Computed values

According to r2SCAN meta-GGA, KCr24S36 (P-3m1, No. 164) has a crystal density of 3.24 g cm⁻³, an E_compound − E_competing phases of 47 meV/atom, a cohesive energy of 4.15 eV atom⁻¹ and an electronic density of states at the Fermi level N(EF) of 0.12 per eV per atom.
According to r2SCAN meta-GGA, the (001) face of Hf4ZnC3Br (P21/m, No. 11) has a work function φ of 3.57 eV.
At the r2SCANh level, Zn16ReP7N24 (Cm) shows a calculated band-gap energy (incl. SOC) of 1.80 eV, a crystal density of 5.82 g cm⁻³ and an E_compound − E_competing phases of 26 meV/atom.
According to r2SCAN+rVV10, the (111) face of Cs9AsTe3 (Pm-3m, No. 221) has an ionisation potential from a semi-local functional of 1.67 eV and a χ (semilocal DFT) of 0.85 eV.
At the band alignment in G0W0 (on r2SCAN's bands) level, the (0001) surface of TiSi2N4 (P-3m1) shows an ionisation energy of the most stable surface (G₀W₀) of 6.80 eV and a G0W0 electron affinity of 5.11 eV.
At the r2SCAN meta-GGA level, the (010) face of VCoNi2 (Cmcm, No. 63) shows an E_surf of 2.53 J/m2.
According to HSE06 hybrid DFT, MgRu3Os3Al2Si7 (P-1, No. 2) has a calculated VBM–CBM gap of 0.68 eV.
According to r2SCAN+rVV10, CsPt2Sb (Pmmn) has a crystal density of 9.20 g cm⁻³, an E_compound − E_competing phases of 26 meV/atom, a cohesive energy of 4.33 eV atom⁻¹ and an electronic density of states at the Fermi level N(EF) of 0.31 per eV per atom.
At the HSE06 hybrid DFT level, YSiTe3 (R-3, No. 148) shows a calculated VBM–CBM gap of 1.69 eV.
At the r2SCAN+rVV10 level, Ag2MgSiO4 (Pc, No. 7) shows a formation energy per atom of -1.97 eV atom⁻¹.
According to r2SCAN meta-GGA, Cu3Ga2IrO6 (C2/m, No. 12) has a bulk elastic modulus of 176 GPa.
According to PBEsol ΔSCF, Sr2Si5N8 (Pmn21, No. 31) has a Stokes shift of Ce(III) luminescence of 0.34 eV.
According to r2SCAN meta-GGA, BaNbF6 (R-3m, No. 166) (remark: the magnetic order is undecided) has a maximum local magnetic moment of 0.49 μB, a net magnetization of 0.06 T and an E(lowest non-FM order) − E(FM) of 0.0 meV per magnetic atom.
At the HSE06 hybrid DFT level, Nb(S2)(P2S6) (Cmce, No. 64) shows a calculated VBM–CBM gap of 2.25 eV.
At the r2SCAN meta-GGA level, KTiO2 (R-3m) shows a G-modulus of 64 GPa and a Young's modulus (Y) of 161 GPa.
At the r2SCAN+rVV10 level, Be2GaAlAs2Te2 (Pm, No. 6) shows a bulk elastic modulus of 67 GPa.
At the r2SCAN meta-GGA level, ThMgCu (P-62m, No. 189) shows a G-modulus of 27 GPa and a Young's modulus (Y) of 73 GPa.
According to r2SCAN+rVV10, Ti3Nb2WO14 (C2/m, No. 12) has a formation energy per atom of -2.98 eV atom⁻¹.
At the r2SCAN+rVV10 level, the (001) face of CsBeAlTe3 (C2/c, No. 15) shows an E_surf of 0.23 J/m2.
According to r2SCAN+rVV10, CdTe (Pa-3, No. 205) has a formation energy per atom of -0.46 eV atom⁻¹. In the lab, CdTe (F-43m) shows a formation enthalpy of -0.4792 eV/atom.
At the HSE06 hybrid DFT level, Cd2OSe (I-42d) shows a formation energy per atom of -0.83 eV atom⁻¹.
According to r2SCAN meta-GGA, MgAl2SnN4 (Pc, No. 7) has a crystal density of 4.38 g cm⁻³, an E_compound − E_competing phases of 10 meV/atom and a cohesive energy of 4.97 eV atom⁻¹.
According to r2SCAN meta-GGA, the (001) face of TaSiAs (P4/nmm, No. 129) (remark: on (001), next to As and Ta) has an activation barrier Ea for dissociative adsorption of H2(g) calculated with the r2SCAN functional of 1.02 eV, a transition-state energy ETS for dissociative adsorption of H2 (r²SCAN) of 1.02 eV and a r²SCAN co-adsorption energy of adjacent H2 fragments of 0.30 eV.
At the r2SCAN meta-GGA level, the (100) surface of MgB2C2 (Pnnm) (remark: on (100), C next to Mg, H to C) shows a r²SCAN co-adsorption energy of adjacent CH4 fragments of -0.52 eV.
According to r2SCAN+rVV10, Cs10Mg7Zn3As10 (P-4m2, No. 115) has a V/N of 29.3 Å³/atom.
According to r2SCAN meta-GGA, the (100) face of BaTa2O6 (P4/mmm, No. 123) (remark: may be polar) has an E_surf of 1.27 J/m2.
According to r2SCAN meta-GGA, interstitial N in Sc6RuSn2 (P-62m) has a N–host binding energy for a single guest atom of 3.23 eV, a lattice volume expansion due to a single nitrogen interstitial of -0.7 Å³ and a Δμ_tot of the cell upon incorporation of a single N atom of 0.25 μB.
According to r2SCAN meta-GGA, the (001) surface of TaCo4Ga3 (Pmmn) has a r2SCAN molecular adsorption energy of H2O of -0.37 eV.
According to HSE06 with spin-orbit coupling, SrAg2GeSe4 (I222) has a minimum direct gap minus fundamental gap from HSE06 with spin-orbit coupling of 0.04 eV and a HSE06 energy gap without minus with spin-orbit interaction of 0.00 eV.
According to HSE06 hybrid DFT, Li2Ca2Sn2Te5 (P-3m1, No. 164) has a calculated min. direct gap of 1.70 eV.
According to r2SCAN+rVV10, MgZn3Se4 (P-43m, No. 215) has a crystal density of 4.77 g cm⁻³, an E_compound − E_competing phases of 20 meV/atom and a cohesive energy of 3.18 eV atom⁻¹.
At the r2SCAN meta-GGA level, the (110) face of Hg2GeSiAs4 (I-4, No. 82) shows a r2SCAN molecular adsorption energy of CO2 of -0.18 eV.